DFT results

compound, space group, case, method, remark, volume [A^3/atom]
ordered W₀.₅Mo₀.₅S₂, "P6̄m2, No. 187", -2% equibiaxial strain in (0001), GFN1-xTB (tight binding), doubtful: it relaxed to a cell whose proportions differ from the given one's by over 8%, 16.7